{"formula": "bare wurtzite ZnO(10-10)", "case": "Mo atom (in ClMoO2; bonded to 2 O and Cl, and to 2 O of the surface) of reacted MoO2Cl2 (split into ClMoO2 (on O and Zn) and Cl (on Zn)), coverage 0.75 per nm²", "xc": "r2SCAN ΔSCF on r2SCAN+rVV10 geometries", "remark": "not checked against measurements; other products may be lower; less sure, as electrons probably drifted into a level that the hole pulls down; less sure for a transition metal in a compound", "core-level Mo 3d5/2 binding-energy shift (relative to Mo bonded to 2 O and 2 Cl in gaseous MoO2Cl2) [eV]": -2.44, "final-state (screening) part of the Mo 3d5/2 shift (relative to Mo bonded to 2 O and 2 Cl in gaseous MoO2Cl2) [eV]": -1.87}